Calculated properties

transition-state theory on HSE06-D3(BJ)//r2SCAN+rVV10 (no better than guessing on published processes) gives the initial uptake of methylsilane with no inhibitor on bare Si(100), with buckled dimers (p(2×2)) versus amorphous Al2O3 with 7.2 OH per nm² (precursor at 10 Pa) (remark: r2SCAN+rVV10 missed its lab check on sticking probabilities; first steps on ideal surfaces, not a film's selectivity; one patch of a glass that a learned potential made; the limits are for a further step that takes 1 s or no time; the slab has a lower form; this approach missed its lab check on selectivity; uptake on Al2O3 may be too high; uptake on bare Si may be too low) a lower bound on log10 of the ratio of the uptake rate on bare Si to that on Al2O3 at 600 °C of 3.5 and an upper bound on log10 of the ratio of the uptake rate on bare Si to that on Al2O3 at 600 °C of 4.6.